Calculated properties

At the WC level, Si_Al (site 2 of 3) in GaAlN2 in Cm (1 in 9) shows a calculated largest spacing between adjacent energy levels near the Fermi level of 2.898 eV and a calculated E_gap (HOMO-LUMO) of 0.000 eV.
At the PBEsol level, Pb_Ga in K2NaGaAs2 in C2/c (1 in 4) (remark: doubtful) shows a calculated largest spacing between adjacent energy levels near the Fermi level of 0.363 eV.
At the PBEsol level, Mg2ZnO3 in P2/m shows a calculated largest spacing between adjacent energy levels near the Fermi level of 2.581 eV and a calculated E_gap (HOMO-LUMO) of 2.581 eV.
According to HSE06@PBE, V_O^{×} (next to 1 Al and 2 Ta) in alumotantite (aluminium tantalate) (48-atom cell) has a calculated largest spacing between adjacent energy levels near the Fermi level of 3.103 eV and a calculated E_gap (HOMO-LUMO) of 1.543 eV.
In experiments on undoped CdTe (cubic, F-43m), the band gap is 1.45 eV. According to PBE0@PBE, V_Te^{×} in zinc-blende cadmium(II) telluride (32-atom cell) has a calculated largest spacing between adjacent energy levels near the Fermi level of 2.426 eV and a calculated E_gap (HOMO-LUMO) of 2.426 eV.
According to r2SCAN, Cl_Br^{×} in K2BrCl in P4/mmm (32-atom cell) has a calculated largest spacing between adjacent energy levels near the Fermi level of 5.136 eV and a calculated E_gap (HOMO-LUMO) of 5.136 eV.
According to HSE06@PBE, P substituting for O (site 1 of 3) in GeSi3O8 in Cmmm (1 in 16) has a calculated largest spacing between adjacent energy levels near the Fermi level of 2.196 eV, a calculated E_gap (HOMO-LUMO) of 2.196 eV, a total magnetic moment per cell of 1 μB and a maximum local spin moment of 0.342 μB.
At the r2SCAN level, V substituting for Zr (site 3 of 3) in ZrSiC2 in P3m1 (16.7% V) (remark: doubtful: the moment doesn't fit the electron count, so bands are partly filled on this k-mesh) shows a calculated largest spacing between adjacent energy levels near the Fermi level of 0.296 eV and a calculated E_gap (HOMO-LUMO) of 0.000 eV.